1. Zr (Fm-3m), (110) surface, 11.0 Å film: GGA-PBEsol mean density of states in a window of roughly ±0.2 eV centred on EF 1.527 states/eV per atom
2. WC-type zirconium monotelluride, calcium dopant on a zirconium site, 1-in-18 replacement: rMS-RPBEl (remark: doubtful: it includes the strain energy of another functional's geometry) substitutional energy 0.35 eV
3. CoNiSi (Pnma): r2SCAN+rVV10 mean density of states in a window of roughly ±0.4 eV centred on EF 0.759 states/eV per atom
4. NaLi3B4C4 (P-6m2): PET-OMAD-S (machine-learned potential) E_f -0.26 eV atom⁻¹
5. MgPb2S2Se (P3m1), (11-20) slab, t_film = 10.1 Å: LDA calculated minimum direct band gap 0.824 eV
6. LaYBiTe (R3m), selenium dopant on a tellurium site, 1-in-7 replacement: r²SCAN substitutional energy -0.61 eV
7. Fe3Pd2Ni2 (P-1): GGA-PBEsol volume per atom 12.2 Å³/atom
8. HfZrTi4N6 (P3m1), neutral nitrogen self-interstitial, 48-atom simulation cell: r²SCAN max. displacement of host atoms 0.664 Å